DFT results

## La₂Pt₃AuAl₄ (P-4m2, tetragonal), neutral gold vacancy, supercell of 40 atoms
r²SCAN results
average outward relaxation of the first-neighbor shell around the defect: -0.189 Å
maximum host-atom displacement Δr_max: 0.211 Å

## NbW₃ (P4₂/mmc, tetragonal), neutral niobium vacancy, supercell of 32 atoms
r²SCAN results
average outward relaxation of the first-neighbor shell around the defect: -0.042 Å
maximum host-atom displacement Δr_max: 0.317 Å

## TiNbZnSn (Pmmm, orthorhombic), neutral tin antisite on the titanium site, supercell of 32 atoms
r²SCAN results
average outward relaxation of the first-neighbor shell around the defect: 0.039 Å
maximum host-atom displacement Δr_max: 0.101 Å

## MgY₂Pd₃Al₄ (P-4m2, tetragonal), neutral yttrium vacancy, supercell of 40 atoms
r²SCAN results
average outward relaxation of the first-neighbor shell around the defect: -0.037 Å
maximum host-atom displacement Δr_max: 0.211 Å

## MgPb₃Se₂Te₂ (R3m, rhombohedral), neutral lead antisite on the tellurium site (next to 6 Pb), supercell of 32 atoms
r²SCAN results
average outward relaxation of the first-neighbor shell around the defect: -0.001 Å
maximum host-atom displacement Δr_max: 0.061 Å

## Mn3Al2B2 (Cmmm), neutral Mn vacancy (6-fold site), 35-atom cell
GGA-PBEsol results
average outward relaxation of the first-neighbor shell around the defect: -0.059 Å
maximum host-atom displacement Δr_max: 0.086 Å

## Ba₂TiNbO₆ (P4/mmm, tetragonal), neutral oxygen vacancy (next to 1 Nb and 1 Ti), supercell of 30 atoms
r²SCAN results
average outward relaxation of the first-neighbor shell around the defect: 0.042 Å
maximum host-atom displacement Δr_max: 0.048 Å

## BaBr2F8 (I-4), neutral Br vacancy, 44-atom cell
r²SCAN results
average outward relaxation of the first-neighbor shell around the defect: -0.145 Å
maximum host-atom displacement Δr_max: 1.372 Å

## HfZrN₂ (Pmmn, orthorhombic), neutral zirconium vacancy, supercell of 32 atoms
r²SCAN results
average outward relaxation of the first-neighbor shell around the defect: 0.096 Å
maximum host-atom displacement Δr_max: 0.107 Å

## Ba2Mg3Zn (R-3m), neutral Ba vacancy, 24-atom cell
r²SCAN results
average outward relaxation of the first-neighbor shell around the defect: 0.009 Å
maximum host-atom displacement Δr_max: 0.663 Å

## Pd2F5 (P-1), neutral F vacancy (site 5 of 5), 28-atom cell
r²SCAN results
average outward relaxation of the first-neighbor shell around the defect: -0.097 Å
maximum host-atom displacement Δr_max: 0.259 Å

## La₂NiZnO₆ (C2/m, monoclinic), neutral oxygen vacancy (5-fold site), supercell of 40 atoms
r²SCAN results
average outward relaxation of the first-neighbor shell around the defect: 0.055 Å
maximum host-atom displacement Δr_max: 0.152 Å